Calculated properties

At the diffusion Monte Carlo level, double perovskite Ca3WO6 (structure relaxed at the r²SCAN level) shows a cohesive energy of 6.00 eV per atom.

According to DFT-r2SCAN, orthorhombic Ba2 Bi1 In1 S5 (Cmc21, no. 36) has a cohesive energy of 4.11 eV per atom.

At the AFQMC level, hexagonal P4O10 (R3c) (on the r2SCAN structure) shows a cohesive energy of 5.02 eV per atom. When it is measured, the cohesive energy is 4.9512 eV per atom (hexagonal, 0 K).

At the DFT-r2SCAN level, sillenite-type Bi12SiO20 shows a cohesive energy of 4.13 eV per atom.

At the DFT-r2SCAN level, rock-salt RbBr shows a cohesive energy of 3.02 eV per atom. When it is measured, the cohesive energy is 140.8 kcal/mol.

At the DFT-r2SCAN level, rhombohedral As1 Sb1 (R3m, no. 160) shows a cohesive energy of 2.70 eV per atom.

At the r2SCAN+rVV10 level, B2 RhAl (Pm-3m) shows a cohesive energy of 5.94 eV per atom.

According to DFT-r2SCAN, cubic Laves phase CaAl2 has a cohesive energy of 3.45 eV per atom.

At the DFT-r2SCAN level, hexagonal B2 U1 (P6/mmm, no. 191) shows a cohesive energy of 6.57 eV per atom. In the lab, it shows a cohesive energy of 430.3 kcal/mol (derived from formation enthalpy at 298 K).

At the DFT-r2SCAN level, Li2Pt3B (P4332) shows a cohesive energy of 4.99 eV per atom.

According to r2SCAN+rVV10, AgInTe2 (I-42d) has a cohesive energy of 3.03 eV per atom. Experimentally, it has a cohesive energy of 2.68 eV per atom (heat of atomization).

According to r2SCAN+rVV10, orthorhombic Cl3 Hg1 Tl1 (Pnma, no. 62) has a cohesive energy of 2.43 eV per atom.

According to r2SCAN+rVV10, orthorhombic Rb1 Sb1 (P212121, no. 19) has a cohesive energy of 2.38 eV per atom.

At the r2SCAN+rVV10 level, rock-salt SnTe (Fm-3m) shows a cohesive energy of 3.27 eV per atom. In experiments on SnTe (Fm-3m), the cohesive energy is 568 kJ/mol (heats of formation).

At the DFT-r2SCAN level, BaCoF4 (Cmc21) shows a cohesive energy of 4.94 eV per atom.

According to r2SCAN+rVV10, monoclinic Cs2 Hg3 I8 (Cm, no. 8) has a cohesive energy of 1.99 eV per atom.

According to DFT-r2SCAN, wurtzite MgTe (P63mc) has a cohesive energy of 3.05 eV per atom. When MgTe (phase not stated) is measured, the cohesive energy is 571 kJ/mol, or 2.96 eV per atom (heats of formation).

At the DFT-r2SCAN level, bcc Fe shows a cohesive energy of 4.66 eV per atom. When Fe (Im-3m) is measured, the cohesive energy is 99.3 kcal/mol (298 K).

At the DFT-r2SCAN level, Yb-211 (BaYb2CuO5) shows a cohesive energy of 5.45 eV per atom.

At the DFT-r2SCAN level, tetragonal Ba2 Cl2 Cu3 O4 (I4/mmm, no. 139) shows a cohesive energy of 4.48 eV per atom.

According to DFT-r2SCAN, dolerophanite (Cu2O(SO4)) has a cohesive energy of 4.21 eV per atom.

According to DFT-r2SCAN, Ruddlesden-Popper Ba3Zr2S7 (P42/mnm, no. 136) has a cohesive energy of 5.37 eV per atom.

According to DFT-r2SCAN, Be4Si2O7(OH)2 (Cmc21) has a cohesive energy of 5.89 eV per atom.

According to DFT-r2SCAN, tetragonal Au2 Hf1 (I4/mmm, no. 139) has a cohesive energy of 5.00 eV per atom.